Computed values

We ran r²SCAN on the 12 O atoms (those within 4 Å of the defect) at an O vacancy holding one H (charge +1; as H on metal; the missing O was bonded to 3 In; nearest metals In at 2.1 Å, In at 2.3 Å, In at 2.4 Å, In at 2.9 Å and Zn at 3.2 Å) in amorphous In-Ga-Zn oxide (In:Ga:Zn = 10:1:1) (remark: not checked against measurements; a learned potential made the glass; without the cell's charged background, about 0.2 eV higher per unit of positive charge) and found that its site-averaged initial-state O 1s CLBE shift relative to the same sites without the defect is 0.12 eV.

We ran r²SCAN on the 10 O atoms (those within 4 Å of the defect) at an O vacancy (charge +2; the missing O was bonded to 1 Ga and 2 Zn; nearest metals Zn at 2.1 Å, Zn at 3.1 Å, Zn at 3.3 Å, Zn at 3.4 Å and In at 3.4 Å) in InGaZnO4 (amorphous, low density, 5.24 g/cm³) (remark: not checked against measurements; a learned potential made the glass; includes a lasting rearrangement of the glass; without the cell's charged background, about 0.2 eV higher per unit of positive charge) and found that its site-averaged initial-state O 1s CLBE shift relative to the same sites without the defect is 0.41 eV.

We ran r²SCAN on the 12 O atoms (those within 4 Å of the defect) at an O vacancy (charge 0; the missing O was bonded to 2 In, 1 Ga and 1 Zn; nearest metals Ga at 1.8 Å, In at 2.1 Å, In at 2.1 Å, Zn at 2.5 Å and Ga at 3.5 Å) in amorphous In-Ga-Zn-O (In:Ga:Zn = 5:1:3) (remark: not checked against measurements; a learned potential made the glass) and found that its site-averaged initial-state O 1s CLBE shift relative to the same sites without the defect is -0.01 eV.

When the 11 non-hydroxyl O atoms (those within 4 Å of the defect) at interstitial H (charge -1; as a hydroxyl; nearest metals Ga at 2.4 Å, Zn at 2.5 Å, Zn at 2.6 Å, Ga at 2.8 Å and Ga at 3.0 Å) in amorphous In-Ga-Zn-O (In:Ga:Zn = 1:1:4) is calculated with r²SCAN (remark: not checked against measurements; a learned potential made the glass; it may ionize in a larger cell; metals trap two of the electrons, and in HSE06 such forms are almost never as stable as charge +1; without the cell's charged background, about 0.2 eV higher per unit of positive charge), the site-averaged initial-state O 1s CLBE shift relative to the same sites without the defect is -0.05 eV.

When the model's 2 O atoms bonded to two Zr in the amorphous ZrO2 in a stack of ZrO2 on Al2O3 (both amorphous) is calculated with PBEsol on HSE06 geometries (remark: atoms' shifts narrowly missed their lab check; one small model of the interface), the average initial-state oxygen 1s core-level binding energy shift with respect to the mean line position within the amorphous ZrO2 is -0.27 eV, the lower end of the range of initial-state O 1s binding energy shifts from the average line inside the amorphous ZrO2 is -0.28 eV and the maximum O 1s binding-energy shift in the initial-state approximation, referenced to the mean in the amorphous ZrO2 interior is -0.26 eV.

When the 14 O atoms (those within 4 Å of the defect) at an O vacancy holding one H (charge +1; as H on metal; the missing O was bonded to 3 Ga; nearest metals Ga at 1.7 Å, Ga at 1.9 Å, Ga at 2.1 Å, Ga at 3.3 Å and Ga at 3.4 Å) in amorphous Ga2O3 is calculated with r²SCAN (remark: not checked against measurements; a learned potential made the glass; without the cell's charged background, about 0.2 eV higher per unit of positive charge), the site-averaged initial-state O 1s CLBE shift relative to the same sites without the defect is 0.06 eV.

We ran r²SCAN on the 12 O atoms (those within 4 Å of the defect) at interstitial H (charge -1; as H on metal; nearest metals In at 1.9 Å, In at 1.9 Å, Ga at 2.7 Å, Zn at 3.0 Å and Zn at 3.0 Å) in amorphous In-Ga-Zn-O (In:Ga:Zn = 3:1:1) (remark: not checked against measurements; a learned potential made the glass; usually not the lowest form at this charge; includes a lasting rearrangement of the glass; without the cell's charged background, about 0.2 eV higher per unit of positive charge) and found that its site-averaged initial-state O 1s CLBE shift relative to the same sites without the defect is -0.06 eV.

When the 12 O atoms (those within 4 Å of the defect) at an O vacancy (charge +2; the missing O was bonded to 4 In; nearest metals In at 2.0 Å, In at 2.1 Å, In at 2.3 Å, In at 2.6 Å and In at 3.4 Å) in indium zinc oxide (amorphous, 2 In per 1 Zn) is calculated with r²SCAN (remark: not checked against measurements; a learned potential made the glass; without the cell's charged background, about 0.2 eV higher per unit of positive charge), the site-averaged initial-state O 1s CLBE shift relative to the same sites without the defect is 0.14 eV.

When the model's 12 O atoms bonded to four Hf in the amorphous HfO2 in a stack of HfO2 on Ga-terminated GaAs(001) is calculated with PBEsol on HSE06 geometries (remark: atoms' shifts narrowly missed their lab check; one small model of the interface), the average initial-state oxygen 1s core-level binding energy shift with respect to the mean line position within the amorphous HfO2 is 0.20 eV, the lower end of the range of initial-state O 1s binding energy shifts from the average line inside the amorphous HfO2 is 0.02 eV and the maximum O 1s binding-energy shift in the initial-state approximation, referenced to the mean in the amorphous HfO2 interior is 0.48 eV.

We ran r²SCAN on the 11 O atoms (those within 4 Å of the defect) at interstitial H (charge -1; as H on metal; nearest metals In at 1.8 Å, Zn at 2.2 Å, Zn at 2.5 Å, Zn at 3.2 Å and In at 3.3 Å) in amorphous In-Ga-Zn-O (In:Ga:Zn = 5:1:6) (remark: not checked against measurements; a learned potential made the glass; usually not the lowest form at this charge; without the cell's charged background, about 0.2 eV higher per unit of positive charge) and found that its site-averaged initial-state O 1s CLBE shift relative to the same sites without the defect is -0.14 eV.